Calculated properties

* SrAlSi (space group P6̄m2, #187): PBEsol + Boltzmann transport with electron-phonon scattering (remark: the same calculation in r2SCAN missed its lab check on Hall coefficients for a constant mean free path; the functionals disagree on the Hall coefficient's sign) ordinary RH (B ∥ a, B → 0, 295 K) 1.05 ×10⁻¹⁰ m³/C, 295 K low-field ordinary Hall coefficient (B along c, electrons negative, holes positive) -2.42 ×10⁻¹⁰ m³/C, directionally averaged low-field Hall coefficient R0 at T = 295 K -0.105 ×10⁻¹⁰ m³/C
* gas-phase reaction Te(NiPr2)2 → Te(NiPr2) + NiPr2: ωB97M-V//PBE0-D3(BJ) (remark: not checked against measurements) ΔH_diss(298 K) of the bond 163.0 kJ mol⁻¹, reaction Gibbs free energy at 298 K and 1 bar 101 kJ mol⁻¹, reaction Gibbs free energy at 500 K and 1 bar 57 kJ mol⁻¹, reaction Gibbs free energy at 700 K and 1 bar 14 kJ mol⁻¹